Simulation summary

With transition-state theory on HSE06-D3(BJ)//r2SCAN+rVV10, we obtain for MoO2Cl2 adsorbed on a full inhibitor layer of 2,2,6,6-tetramethyl-3,5-heptanedione (enol) (bound by Hthd + OH* → C11H19O2* + H2O; 1.8 per nm²), less one molecule per cell, on OH-terminated amorphous Al2O3 (7.2 OH nm⁻²) (supercell area of 1.11 nm²) (remark: not checked against measurements; one patch of a glass that a learned potential made; the slab has a lower form; with estimated vibrations) an Arrhenius desorption activation energy of the intact molecule at 400 °C of 1.79 eV, a log10(k_des/s⁻¹) for molecular desorption at 250 °C of 0.4, a log10(k_des/s⁻¹) for molecular desorption at 400 °C of 4.3 and a log10(k_des/s⁻¹) for molecular desorption at 550 °C of 6.7.
With r2SCAN+rVV10//rev-vdW-DF2, we obtain for adsorbed H2O + adsorbed Cl → adsorbed HCl + adsorbed OH on Si-terminated NbSi2(10-12) (remark: the same calculation in rev-vdW-DF2 missed its lab check) an activation energy Ea (reference: reactants adsorbed separately) of 0.65 eV.
With PBEsol, we obtain for wurtzite AlN doped with 8.33% B on the cation sites, with the dopants aligned in continuous columns along the c axis (fully relaxed Al44B4N48 supercell) (remark: the same calculation in r2SCAN+rVV10 missed its lab check) an electromechanical coupling coefficient k_t² of 7.3 %.
Calculations on AlBr adsorbed on the Al/Sc-terminated Al3Sc(111) surface with rev-vdW-DF2 yield a shortest aluminum-aluminum bond from adsorbate to surface of 2.60 Å and an Al-Br bond length of the adsorbed species of 2.29 Å.
Calculations on one H2O molecule in densified glassy SiO2 (lowest-energy site in one cell, centered 2.16 Å from the nearest atom of the pristine glass, shortest contact H–O 1.71 Å) with PBE0-D3(BJ) on r2SCAN+rVV10 geometries (remark: not checked against measurements; the glass is a bond-switching model) yield a solution energy (relative to the free gas, negative if bound) of -0.49 eV.
Calculations on the reaction Sn* + 4 F* + 4 Hhfac(g) → Sn vacancy + Sn(hfac)4(g) + 4 HF(g) at a top Sn atom (originally bonded to 6 F) on SnF4(001) surface (cell area 1.65 nm²) with ωB97M-V//r2SCAN+rVV10 (remark: r2SCAN+rVV10 missed its lab check on which materials etch) yield an overall ΔE per removed atom of 3.83 eV.
With PBE0-D3(BJ)//ωB97X-D3(BJ), we obtain for dissociative electron attachment to gas-phase CH2F2 yielding F⁻ and CH2F (remark: not checked against measurements) a thermodynamic energy threshold E_thr at 0 K of 1.75 eV.
Calculations on the gas-phase dissociative electron attachment e⁻ + MgCp(SH) → Mg(SH)⁻ + Cp with CCSD(T)//ωB97X-D3(BJ) (remark: not checked against measurements) yield a thermodynamic energy threshold E_thr at 0 K of 2.20 eV.
Calculations on the carbon–vacancy complex (C(O)–V(O)) in monoclinic hafnia (charge +1, spin 1/2, on the O site with 4 Hf at a mean 2.20 Å and the O site with 3 Hf at a mean 2.08 Å, about C1 symmetry, nucleus: Hf with 6 O at 2.05 to 2.23 Å and 1 C at 2.34 Å, 2.34 Å from the atom with the most spin) with HSE06 (remark: this charge is never the stable one; the isotropic part lacks core polarization) yield a ¹⁷⁷Hf A-tensor eigenvalue of smallest magnitude of 68.1 MHz, a principal component of A(¹⁷⁷Hf) with the second-largest magnitude of 69.3 MHz and a principal component of A(¹⁷⁷Hf) with the largest absolute value of 106 MHz.
With harmonic transition-state theory on RPBE//rev-vdW-DF2, we obtain for the step MoCl4* + B* → MoCl3* + BCl* on Mo(110) with a preadsorbed B coverage of 23.2 nm⁻² (A = 1.12 nm²) (remark: an adsorbed state may be short-lived; the barrier may be too high, as the path starts above the reactants' lowest state; may be too fast, as any rise to the separated fragments isn't counted) a log10 of the forward rate coefficient in s⁻¹ per surface site at 200 °C, for unit coverages of the reactants of 3.0, a log10 of the forward rate coefficient in s⁻¹ per surface site at 300 °C, for unit coverages of the reactants of 4.8 and a log10 of the forward rate coefficient in s⁻¹ per surface site at 400 °C, for unit coverages of the reactants of 6.1.
Calculations on the reaction Hf(NMe2)4 → Hf(NMe2)3* + NMe2* (Hf(NMe2)4 = tetrakis(dimethylamido)hafnium) at a full inhibitor layer of pyrrole (bound by pyrrole → C4H4N* + ½ H2; 4.7 per nm²), less one molecule per cell, on clean (110) surface of tungsten (supercell area of 1.48 nm²) with r2SCAN+rVV10 yield a partial charge of the reacting W atom at the transition state from Bader analysis of 0.31 e, a partial charge of the reacting Hf atom at the transition state from Bader analysis of 2.36 e and a partial charge of the reacting N atom at the transition state from Bader analysis of -1.17 e.
With LAK on r2SCAN geometries, we obtain for an In atom (bonded to 5 O; to 6 O without the defect; 2.62 Å from the defect) at an O vacancy holding two H (charge +2; as one H on metal and a hydroxyl; the missing O was bonded to 3 In and 1 Zn; nearest metals In at 1.9 Å, In at 2.3 Å, Zn at 2.6 Å, In at 2.8 Å and In at 3.4 Å) in amorphous mixed oxide of indium, gallium and zinc in the atomic proportions 10:1:1 (remark: such values missed their lab check, which had only other elements; a learned potential made the glass) a C_Q (e²qQ/h) of ¹¹⁵In of 308 MHz.
With TASK, we obtain for interstitial hydrogen near the interface between SiO2 and Si(111) (amorphous SiO2 layer, 2.0 Å away from interface 2, bonded to 1 oxygen when the charge is +1 and to 1 hydrogen when it is -1) (remark: one site in one model; the defect moves or rebonds away from this site; the same calculation in HSE06 missed its lab check) a Hubbard U of the defect level, U_eff, with q = 0 as the middle charge state of 0.84 eV.
With r2SCAN, we obtain for ZrO2 in the polar orthorhombic Pca2_1 phase ((101) film, +1% biaxial strain, single domain, axis 1 = long axis, axis 3 ∥ P (fluorite reference)) (remark: not checked against measurements) a C44 of 82 GPa, a C55 of 76 GPa and a C66 of 113 GPa.
Calculations on the reaction Zn* + F* + HCl(g) → ZnCl* + HF(g) at a top Zn atom (originally bonded to 5 F) on ZnF2(110) surface (cell area 1.65 nm²) with r2SCAN+rVV10 (remark: not checked against measurements) yield a ligand uptake energy (negative = exothermic) of -0.25 eV.
Calculations on the second transition state in the aqueous cleavage of the Zn-O bond of Zn(OH)(H2O)2-OSn(OH)3 (a cluster model of an oxide of In, Ga, Zn or Sn, such as IGZO or ITO) by HF with H3O⁺ (3 further explicit waters, etchant at 1 mol/L, its parts already together, a path on which the metal first binds the new group; at this point: H transfer) with ωB97M-V/SMD//B3LYP-D4 yield a Zn(central)–O(leaving) Wiberg index of 0.07, an IAO-derived charge of the zinc center of 1.58 e and an IAO partial charge of the leaving oxygen atom of -0.80 e.